Simulation summary

formula	symmetry	case	method	remark	result
Al4N3P	Cmc21	carbon substitutional on nitrogen (CN) (site 1 of 2), 1 in 18	HSE	-	lattice parameter along the a axis 6.682 Å; lattice parameter b 11.31 Å; lattice parameter c 5.272 Å; doped-site bond distance d_avg, averaged over the 4 nearest neighbours 1.997 Å; relative change in mean atomic volume 0.489 %
Zn4SeTe3	P-43m	indium substitutional on zinc (InZn), 1 in 16	r²SCAN	-	lattice parameter along the a axis 6.051 Å; doped-site bond distance d_avg, averaged over the 4 nearest neighbours 2.850 Å; relative change in mean atomic volume 2.384 %
MgPd2As(001)	Pnma	5.6 Å film	r²SCAN	-	⟨d_NN⟩ 2.526 Å; extent of the slab's atomic coordinates along the surface normal 4.348 Å; shortest interatomic distance 2.416 Å
BaRh2GeP	-	(100) film, about 8 Å thick, with Ir for the outermost Rh	GAM	-	electron work function 3.7 eV
Rh2WO6(001)	P42/mnm	9.0 Å film	HSE	doubtful: this k-mesh is coarse for a metal	conduction band minimum below the vacuum level 3.7 eV
PtCu5	P4/mmm	-	r²SCAN	-	near-Fermi-level density of states (DOS, window half-width ≈ 0.4 eV) 0.349 states/eV per atom
Co2PtNi4(010)	Imm2	5.2 Å film	AM05	doubtful: it includes the strain energy of another functional's geometry	surface energy 2.9 J/m2
V4Co4SiGe3	P-43m	-	SevenNet-l3i5 (machine-learned potential)	-	aggregate shear-wave velocity V_S 2.087 km/s; Θ_D (elastic) 292.9 K
Rh4PtAl5	P4/mmm	(110) surface, 4.2 Å film	WC	doubtful: it includes the strain energy of another functional's geometry	surface energy 2.2 J/m2
Sc3AsTe2	C2/c	(010) surface, 12.0 Å film	HSE	-	theoretical VBM–CBM gap 0.0 eV
TaAu5(100)	C2/m	6.0 Å film	MACE-MPA-0 (machine-learned potential)	-	surface energy 0.8 J/m2
Y5Ge3C	P63/mcm	zinc substitutional on germanium (ZnGe), 1 in 12	LDA	doubtful: it includes the strain energy of another functional's geometry	energy of substitution 1.3 eV
TiIn3	I4/mmm	neutral Ti vacancy, 36-atom cell, Ti-rich	HSE	doubtful: it includes the strain energy of another functional's geometry	energy of formation 0.9 eV
PdNiTe(010)	Pnma	5.6 Å film	TM	doubtful: it includes the strain energy of another functional's geometry	surface energy 1.2 J/m2
La3Cu2Sn2	Immm	-	GGA-PBEsol	-	v_L (polycrystal) 3.600 km/s; aggregate shear-wave velocity V_S 1.790 km/s; Θ_D (elastic) 200.8 K
Bi2STeI2	Pm	sheet, 2 layers	HSE06+D3	doubtful	ionization potential (IP) 6.6 eV